Computed values

AlMn2Nb (space group Fm-3m), neutral manganese on the aluminum site, relative to the pure elements, supercell of 32 atoms | DFT (PBE) (remark: doubtful) | formation energy 1.37 eV
AsPd2 (space group P31m), neutral arsenic vacancy (site 2 of 2), As-rich limit, 27-atom supercell | revTPSS (remark: doubtful: it includes the strain energy of another functional's geometry) | formation energy 1.09 eV
Co3NiSi8 (space group I4/mmm), neutral interstitial oxygen atom, relative to the pure elements, supercell of 24 atoms | DFT (PBE) | formation energy -0.57 eV
MoN (space group P63/mmc), neutral molybdenum vacancy (site 1 of 2), Mo-rich limit, 32-atom supercell | PET-OMat-S (machine-learned potential) | formation energy 0.70 eV
BrClH2Sr2 (space group P4mm), neutral hydrogen vacancy, relative to the pure elements, supercell of 24 atoms | PBE+D3 (remark: doubtful: it includes the strain energy of another functional's geometry) | formation energy 1.43 eV
rock-salt CHf, neutral interstitial hydrogen atom, Hf-rich limit, 32-atom supercell | DFT (PBE) | formation energy 0.85 eV
CrCuS2 (space group R3m), neutral sulfur vacancy (6-fold site), relative to the pure elements, supercell of 28 atoms | PET-OMat-S (machine-learned potential) | formation energy 2.48 eV
MgO6Zn5 (space group P3m1), neutral oxygen vacancy (site 3 of 6), relative to the pure elements, supercell of 36 atoms | SevenNet-0+D3(BJ) (machine-learned potential) | formation energy 6.20 eV
IrO2, neutral Ir vacancy in a sheet, 36-atom cell, O-rich | DFT (r2SCAN) | formation energy -0.97 eV
C5Si4Ti (space group R3m), neutral carbon vacancy (site 5 of 5), relative to the pure elements, supercell of 40 atoms | DFT (LDA) (remark: doubtful: it includes the strain energy of another functional's geometry) | formation energy 3.40 eV
AgAlCd2Te4 (space group Pmm2), neutral tellurium vacancy (next to 2 Al and 2 Cd), relative to the pure elements, supercell of 32 atoms | DFT (PBE) (remark: doubtful: it includes the strain energy of another functional's geometry) | formation energy 3.16 eV
AlGa3In2Sb6 (space group P1), neutral indium vacancy (site 2 of 2), relative to the pure elements, supercell of 24 atoms | DFT (LDA) (remark: doubtful: it includes the strain energy of another functional's geometry) | formation energy 2.71 eV
In3GaPAs3 (space group R3m), neutral P vacancy, 32-atom cell, from the pure elements | MACE-MPA-0+D3(BJ) (machine-learned potential) | formation energy 1.81 eV
FeB-type TiSi (space group Pnma), neutral Ti-on-Si antisite, 32-atom cell, Ti-rich | PET-OMat-S (machine-learned potential) | formation energy 0.89 eV
C5MoSi4 (space group P3m1), neutral silicon vacancy (site 1 of 4), relative to the pure elements, supercell of 40 atoms | DFT (LDA) (remark: doubtful: it includes the strain energy of another functional's geometry) | formation energy 5.58 eV
Cd4HgMg2Te8Zn (space group Imm2), neutral cadmium vacancy, relative to the pure elements, supercell of 32 atoms | PET-OMat-S (machine-learned potential) | formation energy 2.34 eV